Computed values

rhombohedral Zn₃Li₄S₅ [R3m, rhombohedral] | HSE06 | calculated bandgap: 3.4 eV
hexagonal scandium selenite [P6₃/m, hexagonal] | HSE06 | calculated bandgap: 5.8 eV